First-principles data

When Y2CoSe2F4 (space group Cm) is calculated with r2SCAN+rVV10, the net magnetic moment is 0.00 μB/atom.

We ran r2SCAN on tetragonal Cr<sub>2</sub>W (space group I4/mmm) and found that its net magnetic moment is 0.00 μB/atom.

When triclinic ZrHPO<sub>4</sub>F<sub>2</sub> (space group P-1) is calculated with diffusion Monte Carlo on cohesion (with LDA's fixed nodes), the cohesive energy by diffusion Monte Carlo is 5.55 eV per atom.

We ran r2SCAN on triclinic GaMn<sub>2</sub>Li<sub>2</sub>Te<sub>5</sub>(021) (space group P1) and found that its surface energy is 0.35 J/m2.

We ran r2SCAN on orthorhombic Cu<sub>5</sub>Ca<sub>2</sub>N<sub>3</sub> (space group Amm2) (remark: the magnetic order is undecided) and found that its largest atomic moment is 0.25 μB, its magnetisation is 0.01 T and its size of the spin polarisation at Fermi level is 11 %.

When monoclinic WZn<sub>2</sub>O<sub>5</sub> (space group C2/c) is calculated with r2SCAN, the formation energy is -1.95 eV/atom.

We ran an independent-particle absorption spectrum (r2SCAN, shifted to HSE06's gap) on Rb4NaGeO3(NH)(NH2) (space group P-1) (gap: HSE06, wavelength: 589, thickness: 500) and found that its theoretical height of the onset of absorption above the band gap is 0.54 eV, its refractive index at 589 nm is 1.68 and its birefringence at 589 nm is 0.041.

When triclinic AuGeSe<sub>3</sub> (space group P-1) is calculated with r2SCAN+rVV10, the theoretical band gap is 1.14 eV.

When RhSbS3 (space group Pnma) is calculated with HSE06, the theoretical least direct gap is 1.68 eV and the theoretical band gap with spin-orbit coupling is 1.13 eV.

We ran r2SCAN on hexagonal Ni<sub>5</sub>CaH<sub>7</sub> (space group P6<sub>3</sub>mc) (element: H) and found that its mean binding energy of the H is 0.26 eV, its swelling with the H, against the emptied crystal is 28.9 % and its energy above rivals with all the H removed is 1 meV per atom.

We ran r2SCAN+rVV10 on ZrTaV2Se6 (space group P-3c1) and found that its net magnetic moment is 0.00 μB/atom.

When Rh2Sn6Ge (space group P-3m1) is calculated with r2SCAN, the density is 7.47 g/cm³ and the energy above competing phases is 22 meV/atom.